DD-PBE0 on HSE06 geometries run on BN [F-43m], Cr on B's site, charge -1, spin 2, about Cs symmetry finished: net unpaired spin on all boron atoms combined = 0.33 electrons, net unpaired spin on all chromium atoms combined = 3.25 electrons, net unpaired spin on all nitrogen atoms combined = 0.41 electrons